{"formula": "CaCuMnTe3", "sg": "P21/m", "xc": "r²SCAN+rVV10", "logarithmic volume derivative of the magnetic moment": 0.34, "bulk modulus (K) [GPa]": 38.4}
{"formula": "tetragonal RuSnCrO6", "sg": "P42nm, tetragonal", "xc": "r²SCAN+U", "logarithmic volume derivative of the magnetic moment": 0.48, "bulk modulus (K) [GPa]": 217}